Computed values

When V₄GaAlN₂ [P6̄m2] is calculated with r2SCAN meta-GGA, the bulk modulus is 162 GPa.
When K₄Ge(P₂S₆)₂ [C2/c] is calculated with r2SCAN+rVV10, the formation energy is -0.8 eV/atom.
We ran r2SCAN meta-GGA on NiPdS₂ [P4̄m2] and found that its mean Bader charge (Ni) is 0.58 e, its mean Bader charge (Pd) is 0.40 e and its mean Bader charge (S) is -0.49 e.
We ran r2SCAN+U on VPO4 [Cc] and found that its formation energy is -2.5 eV/atom.
When DyFeGe₂O₇ [C2/m] is calculated with r2SCAN+U, the field gradient Vzz (Fe) is -5.06 ×10²¹ V/m² and the field gradient's asymmetry (Fe) is 0.46.
When TaFe [Pm3̄m] is calculated with r2SCAN meta-GGA, the reflectance (450 nm) is 53 %, the reflectance (550 nm) is 52 %, the reflectance (633 nm) is 54 % and the reflectance (650 nm) is 53 %.
When PdZnIn [Cmcm] is calculated with r2SCAN meta-GGA, the mean Bader basin volume (Pd) is 19.0 Å³, the mean Bader basin volume (Zn) is 13.4 Å³ and the mean Bader basin volume (In) is 19.3 Å³.
When HfMo₂Ga₂ [P4/mbm] is calculated with r2SCAN meta-GGA, the absorption of a small sphere in water (400 to 700 nm) is 9.5 μm²/μm³ and the absorption of a small sphere in water (700 to 1350 nm) is 4.3 μm²/μm³.
When FeCo [Imma] is calculated with r2SCAN meta-GGA, the electrons per atom (filled shells, Fe 3d) is 6.7, the band centre from the Fermi level (filled shells, Fe 3d) is -3.19 eV, the electrons per atom (filled shells, Co 3d) is 7.7 and the band centre from the Fermi level (filled shells, Co 3d) is -3.01 eV.
We ran r2SCAN meta-GGA on HfTiPd₄Al₂ [P6̄m2] and found that its electrons per atom (filled shells, Al 3p) is 2.3 and its band centre from the Fermi level (filled shells, Al 3p) is -3.02 eV.
When CrPd3Au2 [Cmmm] is calculated with r2SCAN meta-GGA, the states at the Fermi level is 0.64 per eV per atom.
When La₆CoRhPt₂ [R3] is calculated with r2SCAN meta-GGA, the mean Bader basin volume (La) is 28.6 Å³, the mean Bader basin volume (Co) is 26.7 Å³, the mean Bader basin volume (Rh) is 31.9 Å³ and the mean Bader basin volume (Pt) is 34.2 Å³.